Compound; Method; Remark; Maximum possible log10 k∞ at 200 °C, k∞ in s⁻¹; Maximum possible log10 k∞ at 300 °C, k∞ in s⁻¹; Maximum possible log10 k∞ at 400 °C, k∞ in s⁻¹
gas-phase reaction [In(NH2)3]2 → 2 In(NH2)3; a collision-limit estimate on ωB97M(2)//PBE0-D3(BJ); not checked against measurements; -2.8; 1.0; 3.8
gas-phase reaction Sn(nPr)Cl3 → SnCl3 + nPr; a collision-limit estimate on CCSD(T)//PBE0-D3(BJ); not checked against measurements; -11.6; -6.1; -2.3